[DFT-r2SCAN] zinc telluride [F4̄3m], undissociated 60° dislocation, Burgers vector 1/2⟨110⟩, line along ⟨110⟩, glide plane (111), core structure: glide set, with a 5/7 ring and a single period, dipole array with cores 21 Å apart (remark: not checked against measurements; the cell has little or no gap, so it may not be converged): shortest Zn-Te bond (at the Zn core) = 2.58 Å, longest Zn-Te bond (at the Zn core) = 2.91 Å, Zn-Zn bond length (at the Zn core) = 2.33 Å